{"compound": "Ba2ScWO6", "space_group": "C2/m", "method": "r2SCAN+U", "mean Ba Bader volume [Å3]": 22.8, "mean Sc Bader volume [Å3]": 8.3, "mean W Bader volume [Å3]": 9.3, "mean O Bader volume [Å3]": 13.7}
{"compound": "LiCu2O2", "space_group": "Pnma", "method": "r2SCAN+U", "mean Li Bader volume [Å3]": 3.0, "mean Cu Bader volume [Å3]": 11.6, "mean O Bader volume [Å3]": 12.0}
{"compound": "Rb3Ce(PO4)2", "space_group": "P-3m1", "method": "r2SCAN+U", "mean Rb Bader volume [Å3]": 25.8, "mean Ce Bader volume [Å3]": 18.0, "mean P Bader volume [Å3]": 2.8, "mean O Bader volume [Å3]": 17.4}
{"compound": "BaEr2Si3O10", "space_group": "P2_1/m", "method": "r²SCAN", "mean Ba Bader volume [Å3]": 24.8, "mean Er Bader volume [Å3]": 12.9, "mean Si Bader volume [Å3]": 2.8, "mean O Bader volume [Å3]": 15.4}
{"compound": "ordered Mg2.5Zn0.5Ga2", "space_group": "P4/mmm", "method": "r²SCAN", "mean Mg Bader volume [Å3]": 6.6, "mean Zn Bader volume [Å3]": 28.4, "mean Ga Bader volume [Å3]": 30.6}
{"compound": "TaVRhPt", "space_group": "Pmmm", "method": "r²SCAN", "mean Ta Bader volume [Å3]": 13.4, "mean V Bader volume [Å3]": 10.1, "mean Rh Bader volume [Å3]": 16.8, "mean Pt Bader volume [Å3]": 19.6}
{"compound": "Ca2Ni12As7", "space_group": "P-6", "method": "r²SCAN", "mean Ca Bader volume [Å3]": 12.3, "mean Ni Bader volume [Å3]": 11.8, "mean As Bader volume [Å3]": 17.1}
{"compound": "Zr2MoGa", "space_group": "P4/mmm", "method": "r²SCAN", "mean Zr Bader volume [Å3]": 15.4, "mean Mo Bader volume [Å3]": 22.6, "mean Ga Bader volume [Å3]": 21.6}
{"compound": "Gd2Ag", "space_group": "I4/mmm", "method": "r²SCAN", "mean Gd Bader volume [Å3]": 25.5, "mean Ag Bader volume [Å3]": 30.7}
{"compound": "Rb3BS3", "space_group": "P21/c", "method": "r2SCAN+rVV10", "mean Rb Bader volume [Å3]": 28.6, "mean B Bader volume [Å3]": 4.6, "mean S Bader volume [Å3]": 36.9}
{"compound": "TlPbTiBr6", "space_group": "P1", "method": "r2SCAN+U+rVV10", "mean Tl Bader volume [Å3]": 30.9, "mean Pb Bader volume [Å3]": 27.4, "mean Ti Bader volume [Å3]": 10.5, "mean Br Bader volume [Å3]": 34.3}
{"compound": "Ca2MgPd2", "space_group": "C2/c", "method": "r²SCAN", "mean Ca Bader volume [Å3]": 15.4, "mean Mg Bader volume [Å3]": 11.8, "mean Pd Bader volume [Å3]": 35.8}
{"compound": "La2Pd4AuSb3", "space_group": "P-4m2", "method": "r²SCAN", "mean La Bader volume [Å3]": 23.1, "mean Pd Bader volume [Å3]": 20.6, "mean Au Bader volume [Å3]": 22.7, "mean Sb Bader volume [Å3]": 24.0}
{"compound": "K2Be2Si6O15", "space_group": "Cmc2_1", "method": "r²SCAN", "mean K Bader volume [Å3]": 19.9, "mean Be Bader volume [Å3]": 1.3, "mean Si Bader volume [Å3]": 2.8, "mean O Bader volume [Å3]": 17.5}
{"compound": "Pt9ZnIn2", "space_group": "P4/mmm", "method": "r²SCAN", "mean Pt Bader volume [Å3]": 17.0, "mean Zn Bader volume [Å3]": 9.8, "mean In Bader volume [Å3]": 12.7}
{"compound": "RbTlGeS3", "space_group": "C2/m", "method": "r2SCAN+rVV10", "mean Rb Bader volume [Å3]": 28.2, "mean Tl Bader volume [Å3]": 31.2, "mean Ge Bader volume [Å3]": 12.9, "mean S Bader volume [Å3]": 32.4}
{"compound": "BiNbO4", "space_group": "Cmc2_1", "method": "r²SCAN", "mean Bi Bader volume [Å3]": 18.9, "mean Nb Bader volume [Å3]": 9.1, "mean O Bader volume [Å3]": 13.9}
{"compound": "Cr5Se6S2", "space_group": "P-3m1", "method": "r²SCAN", "mean Cr Bader volume [Å3]": 10.2, "mean Se Bader volume [Å3]": 26.2, "mean S Bader volume [Å3]": 25.2}
{"compound": "Sc5MgIn2", "space_group": "Amm2", "method": "r²SCAN", "mean Sc Bader volume [Å3]": 17.7, "mean Mg Bader volume [Å3]": 10.3, "mean In Bader volume [Å3]": 42.2}
{"compound": "LaYMn2Si2", "space_group": "P4mm", "method": "r²SCAN", "mean La Bader volume [Å3]": 24.7, "mean Y Bader volume [Å3]": 18.5, "mean Mn Bader volume [Å3]": 14.1, "mean Si Bader volume [Å3]": 26.6}
{"compound": "FrMgPO4·6H2O", "space_group": "F-43m", "method": "r²SCAN", "mean Fr Bader volume [Å3]": 43.7, "mean Mg Bader volume [Å3]": 4.6, "mean H Bader volume [Å3]": 1.6, "mean P Bader volume [Å3]": 2.9, "mean O Bader volume [Å3]": 17.5}
{"compound": "MnP2S6", "space_group": "R3", "method": "r2SCAN+rVV10", "mean Mn Bader volume [Å3]": 9.7, "mean P Bader volume [Å3]": 11.0, "mean S Bader volume [Å3]": 26.0}
{"compound": "KU(BO3)2", "space_group": "R-3", "method": "r2SCAN+U", "mean K Bader volume [Å3]": 19.9, "mean U Bader volume [Å3]": 15.5, "mean B Bader volume [Å3]": 1.7, "mean O Bader volume [Å3]": 16.9}
{"compound": "Cs2Sr(TeO3)2", "space_group": "R-3m", "method": "r²SCAN", "mean Cs Bader volume [Å3]": 34.2, "mean Sr Bader volume [Å3]": 17.2, "mean Te Bader volume [Å3]": 21.9, "mean O Bader volume [Å3]": 19.0}
{"compound": "Ca2MgSbN", "space_group": "P4/mmm", "method": "r²SCAN", "mean Ca Bader volume [Å3]": 13.4, "mean Mg Bader volume [Å3]": 7.1, "mean Sb Bader volume [Å3]": 48.4, "mean N Bader volume [Å3]": 21.1}
{"compound": "SrSnS2", "space_group": "Pmn2_1", "method": "r2SCAN+rVV10", "mean Sr Bader volume [Å3]": 18.6, "mean Sn Bader volume [Å3]": 23.8, "mean S Bader volume [Å3]": 31.2}
{"compound": "C22H24Er2O16", "space_group": "P-1", "method": "r2SCAN+rVV10", "mean Er Bader volume [Å3]": 12.0, "mean H Bader volume [Å3]": 4.9, "mean C Bader volume [Å3]": 8.7, "mean O Bader volume [Å3]": 15.2}
{"compound": "Ca3Cu8Ag", "space_group": "R3m", "method": "r²SCAN", "mean Ca Bader volume [Å3]": 13.0, "mean Cu Bader volume [Å3]": 16.5, "mean Ag Bader volume [Å3]": 20.7}
{"compound": "Sc5CSe5", "space_group": "C2/m", "method": "r²SCAN", "mean Sc Bader volume [Å3]": 10.7, "mean C Bader volume [Å3]": 21.0, "mean Se Bader volume [Å3]": 29.9}
{"compound": "Ca2Ag3Zn4In", "space_group": "P-4m2", "method": "r²SCAN", "mean Ca Bader volume [Å3]": 15.1, "mean Ag Bader volume [Å3]": 25.2, "mean Zn Bader volume [Å3]": 19.3, "mean In Bader volume [Å3]": 24.1}
{"compound": "C14H13AuCl2N4O2", "space_group": "P-1", "method": "r2SCAN+rVV10", "mean Au Bader volume [Å3]": 18.8, "mean C Bader volume [Å3]": 9.1, "mean O Bader volume [Å3]": 17.9, "mean N Bader volume [Å3]": 12.9, "mean H Bader volume [Å3]": 5.8, "mean Cl Bader volume [Å3]": 29.6}
{"compound": "BaPtZnIn2", "space_group": "P4/nmm", "method": "r²SCAN", "mean Ba Bader volume [Å3]": 26.9, "mean Pt Bader volume [Å3]": 29.6, "mean Zn Bader volume [Å3]": 21.5, "mean In Bader volume [Å3]": 23.6}